Calculated properties

Sc3Mg3In2 (P4/mmm) was studied in r2SCAN+rVV10, where its shear elastic modulus equals 33 GPa and its Young's modulus equals 83 GPa.

Ruddlesden-Popper Sr3Fe2O6 was studied in HSE06, where its computed lowest direct bandgap equals 3.60 eV, its mass density equals 5.16 g/cm³ and its formation energy ΔEcp relative to the most competing phases equals -14 meV/atom.

Within r2SCAN, NbNi2B2 (Pmmn) is found to have a shear elastic modulus of 126 GPa and a Young's modulus of 321 GPa.

Within r2SCAN+rVV10, Ge2P2S6 (Pc) is found to have a mean atomic volume of 22.8 Å^3/atom.

LiNO3 (R-3c) was studied in r2SCAN, where its mass density equals 2.42 g/cm³, its formation energy ΔEcp relative to the most competing phases equals -268 meV/atom and its cohesive energy (E_coh) equals 4.01 eV/atom. In the lab, it shows a density of 2310 kg/m³ (solid near melting temperature).

an Y2ScN3(101) slab (C2/c) was studied in r2SCAN, where its ionisation energy I at the semilocal level equals 3.41 eV and its electron affinity (semilocal DFT) equals 2.94 eV.

ZnPt(CN)4 (P42/mcm) was studied in r2SCAN+rVV10, where its elongation of the equilibrium morphology equals 1, its flatness of the equilibrium crystal habit equals 1.09, its percentage area of the main crystallographic form in the equilibrium habit equals 100 %, its weighted surface energy γ̄ (Wulff shape) equals 0.40 J/m^2, its formation energy of a 5 nm nanoparticle equals 0.191 eV/atom and its degree of sphericity of the equilibrium crystal habit equals 0.84.

Within r2SCAN+U, ScTiO3 (R-3) is found to have a shear elastic modulus of 58 GPa and a Young's modulus of 158 GPa.

Within r2SCAN+rVV10, CaLa4N4 (I4/m) (remark: the magnetic order is undecided) is found to have a net spin moment of 0.11 μ_B/atom.

Within r2SCAN, PdGeSb (P21/c) is found to have a shear elastic modulus of 47 GPa and a Young's modulus of 122 GPa.

Within r2SCAN, a Ba2Nb5O9(100) slab (P4/mmm) is found to have a surface formation energy of 1.33 J/m^2.

Within r2SCAN+rVV10, MgSb2 (Immm) is found to have a mass density of 5.73 g/cm³, a formation energy ΔEcp relative to the most competing phases of 140 meV/atom, a cohesive energy (E_coh) of 2.60 eV/atom and a DOS at the Fermi level of 0.37 per eV per atom.

Within r2SCAN, ScZr2N2 (R-3m) is found to have a site magnetic moment (max.) of 0.06 Bohr magnetons, a magnetic polarization J of 0.07 T and an absolute value of the spin polarization at EF of 35 %.

CaCd2Te3 (Cc) was studied in G0W0 with spin-orbit coupling, where its computed bandgap energy equals 2.41 eV.

Within HSE06, SrZrGe2O7 (P21/c) is found to have a computed lowest direct bandgap of 5.76 eV.

Within r2SCAN, a W2Ni3Pt4(310) slab (C2/m) (remark: on (310), with the saddle 0.90 eV below the gas) is found to have an activation barrier Ea for dissociative adsorption of H2S(g) calculated with the r2SCAN functional of 0.00 eV.

Pd3S2 (R32) was studied in r2SCAN+rVV10, where its compression modulus equals 121 GPa.

Within HSE06 with spin-orbit coupling where it matters, over all directions, Ti3SnO8 (Immm) is found to have a me* of 0.94 mₑ.

Within r2SCAN, NbCuAl (Amm2) is found to have a shear elastic modulus of 101 GPa and a Young's modulus of 253 GPa.

a Mg4VO5(001) slab (I4/m) was studied in r2SCAN+U, where its H adsorption energy at an anion site equals 1.67 eV.

Within r2SCAN, Ta2ReRu (Fm-3m) is found to have a mass density of 16.93 g/cm³, a formation energy ΔEcp relative to the most competing phases of 32 meV/atom, a cohesive energy (E_coh) of 7.81 eV/atom and a DOS at the Fermi level of 0.64 per eV per atom.

Within r2SCAN+rVV10, NiAs-type MgPo is found to have a mass density of 6.83 g/cm³ and a cohesive energy (E_coh) of 2.85 eV/atom. Experiment gives it a density of 6.7 g/cm³ (NiAs type, calculated from lattice parameters).

Within HSE06, AgAuO2 (P21/c) is found to have a heat of formation of -0.05 eV/atom.

Within HSE06, SrMn2As2 (I4/mmm) is found to have a computed lowest direct bandgap of 1.38 eV.